Q: What does r2SCAN ΔSCF on r2SCAN+rVV10 geometries give for a surface Ta atom (bonded to 10 Ta, and to O of the adsorbate; 0.2 Å above the adsorbate-free surface's top heavy atom; one of 2 alike) beside intact adsorbed acetylacetone (enol) on bare Ta(110) (coverage 0.81 per nm²) (remark: its lab check passed, but had no case like this)?
A: The BE(Ta 4f7/2) relative to the Fermi edge with single-line experimental calibration is 22.28 eV, the tantalum 4f7/2 core-electron binding energy shift (ΔCEBE) from the same level in the substrate is 0.71 eV, the initial-state contribution to the Ta 4f7/2 core-level shift relative to the substrate peak is 0.82 eV and the relaxation contribution to the Ta 4f7/2 chemical shift with respect to the substrate peak is -0.11 eV.